DFT results

We ran rev-vdW-DF2//r2SCAN+rVV10 on the reaction N-H* + AlMe3 → N-AlMe2* + CH4 (first ligand exchange) on AlN(10-10) with full NH2 coverage of the surface Al sites and full H coverage of the surface N sites (one per site) (0.93 nm² supercell) (remark: not checked against measurements) and found that its adsorption energy before reaction (negative if bound) is -1.24 eV and its energy change from the separated reactants to the separated products, at the energetically preferred site found is -2.35 eV.
When the etch step (*Si)3SiCl + HCl(g) → (*Si)2SiCl2 + *SiH (HCl breaking the Si-Si back bond) on Si(111) whose top-layer Si atoms each carry one Cl (1.15 nm² supercell) is calculated with HSE06-D3(BJ)//r2SCAN+rVV10 (remark: not checked against measurements), the adsorption energy before reaction (negative if bound) is -0.16 eV.
We ran ωB97M-V//r2SCAN+rVV10 on the etch step *HfBr3 + HBr(g) → *HfBr3-Br + H (on 1 O) (HBr splitting its H-Br bond; once the site has reacted with 3 HBr) on bare amorphous HfO2 (1.19 nm² cell) (remark: not checked against measurements; one patch of a glass that a learned potential made) and found that its adsorption energy before reaction (negative if bound) is -0.29 eV.
We ran r2SCAN+rVV10 on the reaction Si-H* + AlMe2(OiPr) → Si-AlMe(OiPr)* + CH4 (ligand exchange on a hydrogen-ended surface) on Si0.5Ge0.5(100)-(2×1), with one H on each dimer atom (1.22 nm² cell) (remark: not checked against measurements; one random arrangement of the alloy) and found that its adsorption energy before reaction (negative if bound) is -0.59 eV, its net reaction energy including product desorption, from separated reactants to separated products is -0.81 eV, its reaction energy from separated reactants to adsorbed products, before desorption is -1.01 eV and its energy cost of desorbing the gaseous product from the surface is 0.21 eV.